Calculated properties

Compound; Space group; Case; Functional; Remark; Result
molybdenum; Im-3m, No. 229; randomly distributed substitutional V on Mo sites, N_defects/N_sites = 6.0/100; r²SCAN on PBEsol geometries; -; "approximate Mo share of the projected DOS at the Fermi level 93 %; approximate V share of the projected DOS at the Fermi level 7 %"
nickel monosilicide; Pnma, No. 62; random substitution of nickel by cobalt, 12.0 defects per 100 lattice sites, i.e. 24% of the Ni sublattice; r²SCAN on PBEsol geometries; -; "approximate Ni share of the projected DOS at the Fermi level 55 %; approximate Si share of the projected DOS at the Fermi level 15 %; approximate Co share of the projected DOS at the Fermi level 30 %"
rhodium metal; Fm-3m, No. 225; random substitution of rhodium by ruthenium, N_defects/N_sites = 25.0/100; r²SCAN on PBEsol geometries; -; "approximate Rh share of the projected DOS at the Fermi level 75 %; approximate Ru share of the projected DOS at the Fermi level 25 %"
TiSi; Pnma; randomly placed N atoms on Si sites, 6.2 per 100 lattice sites, or 12% of the Si sites; r²SCAN on PBEsol geometries; many defects may have changed form on relaxing; "approximate Ti share of the projected DOS at the Fermi level 94 %; approximate Si share of the projected DOS at the Fermi level 5 %; approximate N share of the projected DOS at the Fermi level 1 %"
Al; Fm-3m; randomly placed Ru atoms on Al sites, 5.8 per 100 lattice sites; r²SCAN on PBEsol geometries; -; "approximate Al share of the projected DOS at the Fermi level 62 %; approximate Ru share of the projected DOS at the Fermi level 38 %"
dinickel silicide; Pnma, No. 62; random distribution of interstitial carbon, N_defects/N_sites = 6.2/100; r²SCAN on PBEsol geometries; -; "approximate Si share of the projected DOS at the Fermi level 6 %; approximate Ni share of the projected DOS at the Fermi level 92 %; approximate C share of the projected DOS at the Fermi level 2 %"
cobalt disilicide; Fm-3m, No. 225; random substitution of cobalt by chlorine, 5.8 defects per 100 lattice sites, i.e. 17% of the Co sublattice; r²SCAN on PBEsol geometries; "many defects may have changed form on relaxing; not fully relaxed"; "approximate Co share of the projected DOS at the Fermi level 67 %; approximate Si share of the projected DOS at the Fermi level 30 %; approximate Cl share of the projected DOS at the Fermi level 3 %"
scandium trialuminide; Pm-3m, No. 221; random substitution of scandium by titanium, 12.0 defects per 100 lattice sites, i.e. 48% of the Sc sublattice; r²SCAN on PBEsol geometries; -; "approximate Sc share of the projected DOS at the Fermi level 26 %; approximate Al share of the projected DOS at the Fermi level 23 %; approximate Ti share of the projected DOS at the Fermi level 52 %"
W; Im-3m; randomly placed V atoms on W sites, 6.0 per 100 lattice sites; r²SCAN on PBEsol geometries; -; "approximate W share of the projected DOS at the Fermi level 92 %; approximate V share of the projected DOS at the Fermi level 8 %"